Simulation summary

- pristine RuAl (110) facet, surface Ru atom (bonded to 6 Al and 4 Ru, and to N of the adsorbate; 0.2 Å above the adsorbate-free surface's top heavy atom) beside intact adsorbed SiH3(NMe2), coverage 1.00 per nm²: RPBE ΔSCF on r2SCAN+rVV10 geometries (remark: its lab check passed, but had no case like this; at best metastable, as a reacted form is lower) core-level Ru 3d5/2 binding-energy shift (relative to the substrate's own line) 0.20 eV
- Mo(110) slab with a p(2×1) array of O adatoms in threefold-coordinated hollows (½ monolayer), Ru atom (bonded to 7 C) of intact adsorbed tricarbonyl(1,3-cyclohexadiene)ruthenium, coverage 0.89 per nm²: PBEsol ΔSCF on r2SCAN+rVV10 geometries (remark: not checked against measurements; at best metastable, as a reacted form is lower; less sure for a transition metal in a compound) core-level Ru 3d5/2 binding-energy shift (relative to Ru bonded to 7 C in gaseous Ru(chd)(CO)3, after adding the adsorbate-free surface's work function) -1.48 eV